| crystal | space group | functional | stabilization energy of the best altermagnetic state over the best non-altermagnetic state [meV per magnetic atom] |
|---|---|---|---|
| Ba2MnTaO6 | P4_2/mmc | r²SCAN | -78.3 |
| Cu2OF2 | C2/c | r2SCAN+U+rVV10 | -0.7 |
| V2MoO5 | C2/c | r2SCAN+U | -19.2 |
| Cu3InO6 | Cmmm | r2SCAN+U | 0.0 |
| BaCuRuO5 | P4_2/mmc | r²SCAN | -20.5 |
| YFeSiO5 | C2/c | r²SCAN | -3.3 |
| Mn4Ni3Cu8Al | P4/mmm | r²SCAN | -27.9 |
| Cr2ZrO4 | I4_1/a | r²SCAN | -2.0 |
| Mg3Ti3O8 | C2/m | r2SCAN+U | -16.0 |
| CuO | P4_2/mmc | r2SCAN+U | -5.2 |
| NiTeO4 | I41md | r2SCAN+U | -3.9 |
| CaCu3O4 | Pm-3n | r2SCAN+U | -18.3 |